According to PET-MAD-S 1.6 (machine-learned potential), RuOsTe2Se2 in C2 has a B_0 of 113 GPa.
According to mBEEF, a neutral aluminum-site vacancy (5-fold site) in SrMgAgAl2 in Imm2 (25-atom cell) has a density of states within about 0.4 eV of the Fermi energy of 0.481 states/eV per atom.